Computed values

According to DFT (LDA), Sc₄SbTe₄ (C2/m) (under uniaxial strain of -2% in the [001] direction) has a calculated bandgap of 0.00 eV.

At the SCAN0 level, Y2ScInN4 (P4mm) (+1% biaxial strain in the (001) plane) shows a calculated bandgap of 2.48 eV.

According to HISS, ordered Sr₀.₅Ca₀.₅SnO₃ (Imm2) (keeping the SrPbSn₂O₆ lattice) has a calculated bandgap of 4.30 eV.

At the HSE03 level, GaIrTiZn (F4̄3m) shows a calculated bandgap of 0.58 eV.

At the DFT-r2SCAN level, Sn₆Cu₃NiCo₂ (R3̄) (at 4 gigapascals) shows a calculated bandgap of 0.00 eV.

According to optB88-vdW, Au₂GeSSe₂ (Imm2) has a calculated bandgap of 0.00 eV.

According to DFT-HSE06, Zn₃Pt₂Sc (P6/mmm) (biaxially strained by -0.5% in the (0001) plane) has a calculated bandgap of 0.00 eV.

According to rVV10, SnZrHf₂Se₈ (P3m1) has a calculated bandgap of 0.26 eV.